According to r2SCAN and r2SCAN+rVV10, Zn2MgTe3 [Cc, monoclinic] (remark: signs depend on the cell's orientation) has a lattice contribution to the linear electro-optic coefficient r33 of 0.06 pm/V, a lattice contribution to the linear electro-optic coefficient r11 of -0.07 pm/V, a lattice contribution to the linear electro-optic coefficient r62 of 0.07 pm/V, a lattice contribution to the linear electro-optic coefficient r21 of 0.01 pm/V, a lattice contribution to the linear electro-optic coefficient r42 of -0.06 pm/V and a lattice contribution to the linear electro-optic coefficient r23 of -0.02 pm/V.
At the r²SCAN level, ZnMgGeO4 [P4_122, tetragonal] (temperature: 300 K) shows a lattice component of thermal conductivity (κ_l) of 17 W/mK, an isotopically pure lattice thermal conductivity of 18 W/mK, a lattice thermal conductivity including grain-boundary scattering (100 nm grains) of 8.0 W/mK, a lattice heat diffusivity of 5.9 mm²/s, a volumetric heat capacity at constant volume of 2.94 MJ/(m³ K) and an anharmonic linewidth/frequency (heat-capacity-weighted, %) of 1.2.
According to r²SCAN, PdK2H4 [I4/mmm, tetragonal] has a strongest infrared line wavenumber of 1530 cm^-1, an integrated IR intensity (strongest peak) of 3404 km/mol, a total integrated IR intensity of 3964 km/mol and a maximum polar LO phonon wavenumber of 1606 cm^-1.
At the r²SCAN level, Cu13Ge3WS16 [P-43n] (at 300 K) shows a heat-carrier mean free path (median) of 93 nm, a median group velocity v_g of the heat carriers of 2.4 km s⁻¹ and a median lifetime of heat-carrying phonons of 41 ps.
According to r²SCAN, rock-salt TbN has a Fröhlich coupling constant α for electrons of 0.511, a binding energy of the electron polaron of 32 meV, an effective mass of the electron polaron of 0.19 mₑ, a Fröhlich electron-phonon coupling parameter for holes of 0.798, a binding energy of the hole polaron of 51 meV and a polaron mass for holes of 0.55 mₑ.
At the r²SCAN level, Pd4TiHf2Sb4 [I-42m, tetragonal] (remark: signs depend on the cell's orientation) shows a second-order non-linear optical coefficient d14 of -140 pm/V.
At the r²SCAN level, Ba2Si3O8 [P2_1, monoclinic] shows a refractive index n for polarisation along θ = 83° from z, φ = 0° from x of 1.628, a n (E ∥ b) of 1.634 and a refractive index n for polarisation along θ = 7° from z, φ = 180° from x of 1.653. In experiments on Ba2Si3O8 (orthorhombic), the refractive index is 1.625 (single crystal, at 589 nm, middle principal value).
According to r²SCAN, Ru2MgSr6O12 [C2/m, monoclinic] has a centroid of the Sr-projected phonon DOS of 135 cm^-1, a centroid of the Mg-projected phonon DOS of 357 cm^-1, a centroid of the Ru-projected phonon DOS of 275 cm^-1 and a centroid of the O-projected phonon DOS of 387 cm^-1.
At the r²SCAN level, Ga4MgO7 [C2/c, monoclinic] (temperature: 600 K) shows a median group velocity v_g of the heat carriers in the direction of maximum thermal conductivity of 2.5 km s⁻¹ and a median τ of heat-carrying phonons along the κ_max direction of 4.1 ps.
At the r2SCAN+rVV10 level, CsDyS2 [P63/mmc] (at 300 K) shows a lattice component of thermal conductivity (κ_l) of 4.1 W/mK, an isotopically pure lattice thermal conductivity of 4.1 W/mK, a lattice thermal conductivity including grain-boundary scattering (100 nm grains) of 2.8 W/mK, a lattice heat diffusivity of 3.0 mm²/s, a volumetric heat capacity at constant volume of 1.38 MJ/(m³ K) and an anharmonic linewidth/frequency (heat-capacity-weighted, %) of 1.6.
According to r2SCAN+rVV10, Ge2TeSe [Pmc2_1, orthorhombic] has a minimum Ge–Se interatomic distance of 2.55 Å and a minimum Ge–Te interatomic distance of 2.80 Å.
At the r²SCAN level, cubic Na3PS4 (remark: signs depend on the cell's orientation) shows a piezoelectric stress coefficient e14 of -1.00 C m⁻².
At the r²SCAN level, perovskite ScHoO3 (remark: without LO-TO splitting) shows a maximum zone-center phonon frequency (no LO-TO splitting) of 671 cm^-1.
At the r2SCAN + SOC level, WO3 [P-42_1m, tetragonal] shows an undoped thermopower S at 900 K with relaxation time inversely proportional to the DOS of -875 μV K⁻¹.
According to HSE06 + SOC, mobile holes (h⁺) in CaSr2As2 [Ibam, orthorhombic] has a thermopower at 600 K for a doping level of 1e+18 cm⁻³ of 599 μV K⁻¹, a thermopower at 600 K for a doping level of 1e+19 cm⁻³ of 402 μV K⁻¹, a thermopower at 600 K for a doping level of 1e+20 cm⁻³ of 221 μV K⁻¹ and a thermopower at 600 K for a doping level of 1e+21 cm⁻³ of 96 μV K⁻¹.
At the r²SCAN level, TaLaO4 [P2/c, monoclinic] (temperature: 600 K) shows a percentage ratio of third-order to harmonic forces under classical thermal sampling of 20, a Γ_4ph as a percentage of Γ_total for heat-carrying phonons of 8 and a percentage contribution of tunneling to thermal conductivity of 14.